Computed values

Compound & System & Theory & Remark & Result \\
\hline
slab model of the orthorhombic Pca21 HfO2 (111) surface (free-standing, 5 cation layers) & polar axis ∥ c, double-sided H2O adsorption at 3 per 45 Å² per face & r²SCAN+rVV10 & the same calculation in HSE06 missed its lab check; sensitive to the arrangement of H; the k-mesh can miss a band edge & IE from the bulk valence band edge (P⁺ face) 5.52 eV; bulk-based ionization potential (IP) of the negative polar face 7.61 eV \\
slab model of the orthorhombic Pca21 Hf0.5Zr0.5O2 (111) surface (free-standing, 8 cation layers) & polar c axis, layer-by-layer Hf/Zr ordering, no adsorbates & r²SCAN+rVV10 & the same calculation in HSE06 missed its lab check; the k-mesh can miss a band edge & IE from the bulk valence band edge (P⁺ face) 5.75 eV; bulk-based ionization potential (IP) of the negative polar face 8.86 eV \\
a free-standing (100) film of 6 cation layers cut from polar orthorhombic (Pca21) ZrO2 & polar axis c, with 2 × (O replaced by 2 F) on each face per 26 Å² cell & one-shot HSE06 on r²SCAN+rVV10 orbitals and geometries & not checked against measurements; the k-mesh can miss a band edge & ionization energy averaged over both surfaces 10.23 eV; mean electron affinity of the two faces 4.47 eV; theoretical E_gap (counting any surface states) 5.76 eV \\